Calculated properties

| Formula | System | Functional | Remark | Result |
|---|---|---|---|---|
| elementary step N<sub>2</sub>* → 2N* on Ir(111) in the presence of 7.8 NH* per nm² | 1.03 nm² cell | harmonic transition-state theory on r2SCAN+rVV10//rev-vdW-DF2 | the same calculation in rev-vdW-DF2 missed its lab check on clean surfaces' barriers; the layer rearranges into a higher form than its reference, and a lower one may exist | base-10 logarithm of the forward reaction rate constant in s⁻¹ at 200 °C -26.2; base-10 logarithm of the forward reaction rate constant in s⁻¹ at 300 °C -19.5; base-10 logarithm of the forward reaction rate constant in s⁻¹ at 400 °C -14.8; log10 of the reverse rate coefficient in s⁻¹ per surface site at 300 °C, for unit coverages of the reacting species -4.5; log10 of the reactive uptake coefficient at 300 °C, excluding site blocking by the layer -30.4 |
| the gas-phase reaction GeMe3(NHiPr) → GeMe3 + NHiPr | - | a collision-limit estimate on ωB97M-V//PBE0-D3(BJ) | not checked against measurements | log10 k<sub>∞</sub> (s⁻¹), upper bound, 200 °C -18.1; log10 k<sub>∞</sub> (s⁻¹), upper bound, 300 °C -11.5; log10 k<sub>∞</sub> (s⁻¹), upper bound, 400 °C -6.8 |
| polar Pca2₁ ZrO<sub>2</sub> with cation-site Sc and anion-site F fractions of 3.12% and 1.56% respectively | stress-free, one quasi-random Zr31ScO63F cell | r2SCAN+rVV10 | - | F effective coordination number 2.9; average bond length of F 2.217 Å |
| reaction Ru(C2H5)Cp(CO)2* + O* → Ru(CH3CH)Cp(CO)2* + OH* on Ru(0001) precovered with 7.5 O per nm² | 1.59 nm² cell | harmonic transition-state theory on RPBE//rev-vdW-DF2 | an adsorbed state may be short-lived; may be too fast, as any rise to the separated fragments isn't counted | lg(k<sub>f</sub>/s⁻¹) at 200 °C, site-normalised, unit coverages 0.0; lg(k<sub>f</sub>/s⁻¹) at 300 °C, site-normalised, unit coverages 2.2; lg(k<sub>f</sub>/s⁻¹) at 400 °C, site-normalised, unit coverages 3.8 |
| amorphous oxide with a metal composition of In:Ga:Zn = 1:3:2 | O atom (bonded to 1 In and 2 Ga; 3.81 Å from the defect) at an O vacancy holding one H (charge +1; as H on metal; the missing O was bonded to 1 In, 1 Ga and 1 Zn; nearest metals Zn at 1.8 Å, In at 2.2 Å, Ga at 2.7 Å, Zn at 3.3 Å and Zn at 3.7 Å) | r2SCAN | such values missed their lab check; a learned potential made the glass | ¹⁷O C_Q 6.04 MHz; quadrupole asymmetry parameter η 0.63 |
| N<sub>2</sub>H<sub>4</sub>* → 2 NH<sub>2</sub>* on O-precovered Mo(110) (8.0 O/nm²) | 1.12 nm² cell | harmonic transition-state theory on r2SCAN+rVV10//rev-vdW-DF2 | the same calculation in rev-vdW-DF2 missed its lab check on clean surfaces' barriers | base-10 logarithm of the forward reaction rate constant in s⁻¹ at 200 °C 6.8; base-10 logarithm of the forward reaction rate constant in s⁻¹ at 300 °C 7.9; base-10 logarithm of the forward reaction rate constant in s⁻¹ at 400 °C 8.6; log10 of the reverse rate coefficient in s⁻¹ per surface site at 300 °C, for unit coverages of the reacting species -13.5 |
| O3 adsorbed on bare bixbyite In2O3(111) | coverage 0.56 per nm², reacted: split into O2 (on In) and O (on In and O), 1 O-O bond opened | RPBE-D3//r2SCAN+rVV10 | other products may be lower | reactive adsorption energy E<sub>ads</sub> vs. gas-phase adsorbate (more negative = stronger binding) -0.58 eV |
| amorphous gallium zinc oxide with an atomic Ga:Zn ratio of 1:2 | O atom (bonded to 2 Ga and 1 Zn; to 2 Ga and 2 Zn without the defect; 2.34 Å from the defect) at interstitial H (charge +1; as a hydroxyl; nearest metals Zn at 2.5 Å, Zn at 2.5 Å, Zn at 2.7 Å, Zn at 2.9 Å and Zn at 3.2 Å) | r2SCAN | such values missed their lab check; a learned potential made the glass; includes a lasting rearrangement of the glass; the sign means little, as η is near 1 | ¹⁷O C_Q -3.52 MHz; quadrupole asymmetry parameter η 0.96 |